DFT results

## ScHf₁₃As₁₄ in P6₃, #173
r²SCAN results
formation energy from the elements: -1.19 eV atom⁻¹

## Sc₃GeS₂ in P6₃22, #182
r²SCAN results
magnetic moment per atom: 0.00 μB/atom